crystal & space group & system & method & remark & result \\
\hline
Chevrel-phase AgMo₆Se₈ & - & r2SCAN-optimized geometry & r2SCAN + SOC + Boltzmann transport with a constant relaxation time & the same calculation in r2SCAN missed its lab check on Hall coefficients for a constant mean free path & ordinary RH (B ∥ a, B → 0, 295 K) -3.98 ×10⁻¹⁰ m³/C; low-field ordinary Hall coefficient RH at 295 K for B ∥ c -5.57 ×10⁻¹⁰ m³/C; low-field ordinary Hall constant at 295 K, averaged over field directions (positive if hole-like) -4.51 ×10⁻¹⁰ m³/C \\
ScRuGe & P6̄2m & r2SCAN-optimized geometry & LAK + Boltzmann transport with a constant mean free path & the same calculation in r2SCAN missed its lab check; the mean Hall coefficient's sign depends on the scattering that is assumed; so anisotropic that a polycrystal's value can lie far from the mean; numerically unsure, as it hardly conducts in one direction & ordinary RH (B ∥ a, B → 0, 295 K) -16.9 ×10⁻¹⁰ m³/C; low-field ordinary Hall coefficient RH at 295 K for B ∥ c -21.2 ×10⁻¹⁰ m³/C; low-field ordinary Hall constant at 295 K, averaged over field directions (positive if hole-like) -18.3 ×10⁻¹⁰ m³/C \\
Hg & P6/mmm & r2SCAN structure & r2SCAN + Boltzmann transport with a constant relaxation time & this method missed its lab check on Hall coefficients for a constant mean free path; the lattice has imaginary phonons at 295 K in one or more functionals & ordinary RH (B ∥ a, B → 0, 295 K) -6.02 ×10⁻¹⁰ m³/C; low-field ordinary Hall coefficient RH at 295 K for B ∥ c -6.78 ×10⁻¹⁰ m³/C; low-field ordinary Hall constant at 295 K, averaged over field directions (positive if hole-like) -6.27 ×10⁻¹⁰ m³/C \\
YIrGe₂ & Immm & r2SCAN-optimized geometry with lattice parameters a < b < c & r2SCAN + Boltzmann transport with a constant mean free path & this method missed its lab check; so anisotropic that a polycrystal's value can lie far from the mean & ordinary RH (B ∥ a, B → 0, 295 K) -23.5 ×10⁻¹⁰ m³/C; ordinary Hall coefficient R0 at 295 K in a weak field parallel to b (negative for electron-like carriers) 4.87 ×10⁻¹⁰ m³/C; low-field ordinary Hall coefficient RH at 295 K for B ∥ c 4.31 ×10⁻¹⁰ m³/C; low-field ordinary Hall constant at 295 K, averaged over field directions (positive if hole-like) -4.78 ×10⁻¹⁰ m³/C \\
Ti₂ReB₂ & P4/mbm & r2SCAN-optimized geometry & PBEsol + Boltzmann transport with a constant mean free path & the same calculation in r2SCAN missed its lab check; a component's sign depends on the scattering that is assumed; so anisotropic that a polycrystal's value can lie far from the mean & ordinary RH (B ∥ a, B → 0, 295 K) -0.100 ×10⁻¹⁰ m³/C; low-field ordinary Hall coefficient RH at 295 K for B ∥ c 3.39 ×10⁻¹⁰ m³/C; low-field ordinary Hall constant at 295 K, averaged over field directions (positive if hole-like) 1.06 ×10⁻¹⁰ m³/C \\
Al2NiSc & Cmcm & r2SCAN structure, axes a < c < b & r2SCAN + Boltzmann transport with a constant mean free path & this method missed its lab check; a component's sign depends on the scattering that is assumed; so anisotropic that a polycrystal's value can lie far from the mean & ordinary RH (B ∥ a, B → 0, 295 K) 1.35 ×10⁻¹⁰ m³/C; ordinary Hall coefficient R0 at 295 K in a weak field parallel to b (negative for electron-like carriers) 3.93 ×10⁻¹⁰ m³/C; low-field ordinary Hall coefficient RH at 295 K for B ∥ c 1.52 ×10⁻¹⁰ m³/C; low-field ordinary Hall constant at 295 K, averaged over field directions (positive if hole-like) 2.27 ×10⁻¹⁰ m³/C \\
TaIr & Pmma & structure optimized with r2SCAN, axes chosen so that a > c > b & r2SCAN + Boltzmann transport with a constant mean free path & this method missed its lab check; a component's sign depends on the scattering that is assumed; the bands' parts of the mean Hall coefficient nearly cancel, so unequal scattering could change even its sign & ordinary RH (B ∥ a, B → 0, 295 K) -0.310 ×10⁻¹⁰ m³/C; ordinary Hall coefficient R0 at 295 K in a weak field parallel to b (negative for electron-like carriers) 0.600 ×10⁻¹⁰ m³/C; low-field ordinary Hall coefficient RH at 295 K for B ∥ c 0.876 ×10⁻¹⁰ m³/C; low-field ordinary Hall constant at 295 K, averaged over field directions (positive if hole-like) 0.389 ×10⁻¹⁰ m³/C \\
Ta5Ga3 & I4/mcm & r2SCAN structure & HSE06 + Boltzmann transport with a constant mean free path & the same calculation in r2SCAN missed its lab check; so anisotropic that a polycrystal's value can lie far from the mean & ordinary RH (B ∥ a, B → 0, 295 K) 7.70 ×10⁻¹⁰ m³/C; low-field ordinary Hall coefficient RH at 295 K for B ∥ c 5.49 ×10⁻¹⁰ m³/C; low-field ordinary Hall constant at 295 K, averaged over field directions (positive if hole-like) 6.96 ×10⁻¹⁰ m³/C \\
ScPdSn & P6̄2c & r2SCAN-optimized geometry & r2SCAN + SOC + Boltzmann transport with a constant relaxation time & the same calculation in r2SCAN missed its lab check on Hall coefficients for a constant mean free path; a component's sign depends on the scattering that is assumed; so anisotropic that a polycrystal's value can lie far from the mean & ordinary RH (B ∥ a, B → 0, 295 K) -2.89 ×10⁻¹⁰ m³/C; low-field ordinary Hall coefficient RH at 295 K for B ∥ c 6.92 ×10⁻¹⁰ m³/C; low-field ordinary Hall constant at 295 K, averaged over field directions (positive if hole-like) 0.378 ×10⁻¹⁰ m³/C \\
D019 Mg₃Sn & - & r2SCAN-optimized geometry & LAK + Boltzmann transport with a constant mean free path & the same calculation in r2SCAN missed its lab check; a component's sign depends on the scattering that is assumed & ordinary RH (B ∥ a, B → 0, 295 K) -1.53 ×10⁻¹⁰ m³/C; low-field ordinary Hall coefficient RH at 295 K for B ∥ c -1.26 ×10⁻¹⁰ m³/C; low-field ordinary Hall constant at 295 K, averaged over field directions (positive if hole-like) -1.44 ×10⁻¹⁰ m³/C \\
GaNb4S8 & F-43m & r2SCAN structure & r2SCAN + Boltzmann transport with a constant relaxation time & this method missed its lab check on Hall coefficients for a constant mean free path & ordinary Hall coefficient R0 in the weak-field limit at 295 K (negative for electron-like carriers) -15.3 ×10⁻¹⁰ m³/C \\
β-Tl & - & r2SCAN-optimized geometry & HSE06 + Boltzmann transport with a constant mean free path & the same calculation in r2SCAN missed its lab check; the lattice has imaginary phonons at 295 K in one or more functionals & ordinary Hall coefficient R0 in the weak-field limit at 295 K (negative for electron-like carriers) -0.567 ×10⁻¹⁰ m³/C \\